Crystal & Space group & Case & Functional & Remark & Result \\
\hline
CsCl-type LaIn & Pm-3m & neutral La-on-In antisite, 32-atom cell & DFT-PBEsol & - & density of states N(E) averaged over approximately E$_{F}$ ± 0.4 eV 0.827 states/eV per atom \\
plutonium dihydride & Fm$\bar{3}$m & - & DFT-HSE06 & not the ground state & density of states N(E) averaged over approximately E$_{F}$ ± 0.4 eV 0.617 states/eV per atom; spin polarization P close to the Fermi level 85.67 %; largest local spin magnetic moment μ$_{spin}$ 4.540 μ_B \\
SnV$_{3}$ & P4/mmm & - & DFT (LDA) & - & density of states N(E) averaged over approximately E$_{F}$ ± 0.4 eV 1.006 states/eV per atom \\
hexagonal vanadium diboride & - & Te incorporated on the B sublattice, 2.08% Te substitution & DFT-r2SCAN & - & density of states N(E) averaged over approximately E$_{F}$ ± 0.4 eV 0.431 states/eV per atom \\
La2Pt6Pd2P & Cm & neutral Pt vacancy (6-fold site), 33-atom cell & DFT-HSE06 & - & density of states N(E) averaged over approximately E$_{F}$ ± 0.4 eV 0.354 states/eV per atom \\
HfNTa$_{2}$ & P4/nmm & Mo incorporated on the Hf sublattice, 1 out of 8 & DFT-HSE06 & - & density of states N(E) averaged over approximately E$_{F}$ ± 0.4 eV 0.469 states/eV per atom \\
Ag$_{4}$Ga$_{3}$InLa$_{2}$ & P$\bar{4}$m2 & - & r2SCAN+D3(BJ)-ATM & - & density of states N(E) averaged over approximately E$_{F}$ ± 0.4 eV 0.541 states/eV per atom \\
Ge$_{9}$Pd$_{25}$ & P$\bar{3}$ & Sb incorporated on the Ge sublattice (8-fold site), 1 out of 9 & DFT-r2SCAN & - & density of states N(E) averaged over approximately E$_{F}$ ± 0.4 eV 0.397 states/eV per atom \\
Ba$_{2}$MgO$_{6}$Ru & Fm$\bar{3}$m & Sn incorporated on the Mg sublattice, 1 out of 4 & DFT-r2SCAN & not the ground state & density of states N(E) averaged over approximately E$_{F}$ ± 0.4 eV 0.247 states/eV per atom; spin polarization P close to the Fermi level 97.56 %; net spin magnetic moment per cell 10 μ_B; largest local spin magnetic moment μ$_{spin}$ 1.434 μ_B \\
Hf5Ge3 & P63/mcm & - & DFT-PBEsol & - & density of states N(E) averaged over approximately E$_{F}$ ± 0.4 eV 0.495 states/eV per atom \\
LaPt$_{2}$Zn$_{2}$ & I4/mmm & Ga incorporated on the Zn sublattice, 10% Ga substitution & DFT-HSE06 & - & density of states N(E) averaged over approximately E$_{F}$ ± 0.4 eV 0.382 states/eV per atom \\
Ba$_{5}$Ga$_{2}$SrZn$_{6}$ & P1 & far configuration & DFT-PBEsol & - & density of states N(E) averaged over approximately E$_{F}$ ± 0.4 eV 0.807 states/eV per atom; pair interaction energy E$_{int}$ (negative values indicate attraction) -0.010 eV \\